Calculated properties

[LDA] CuAu-ordered AlGaN2, +1.6% biaxial strain in the (001) plane: mh* (harmonic average over directions) = 0.555 m_e, ΔE vs. the undeformed cell = 4.326 meV/atom, mean in-plane stress (negative in compression) = 4.158 GPa
[LDA] MgZn2O3 (I4/mmm), -2.25% uniaxial strain along [001], other dimensions held (remark: doubtful): mh* (harmonic average over directions) = 1.074 m_e
[PBE+D3(BJ)] Si2N2O (Cmc21): mh* (harmonic average over directions) = 2.123 m_e
[r²SCAN] PbHCl (No. 129), on the lattice of PbFCl (remark: doubtful): mh* (harmonic average over directions) = 0.460 m_e
[WC] Li2NaAs (No. 225): mh* (harmonic average over directions) = 0.275 m_e
[r²SCAN] NaTaN2 (R-3m) (remark: doubtful): mh* (harmonic average over directions) = 0.362 m_e
[PBE] ScInN2 (No. 115): mh* (harmonic average over directions) = 1.130 m_e
[GLLB-SC] zinc blende ZnS (No. 216), at 9 GPa: mh* (harmonic average over directions) = 0.401 m_e; vs experiment: ZnS (zincblende, F-43m) at ambient pressure: hole mass 0.59 m_e (300 K)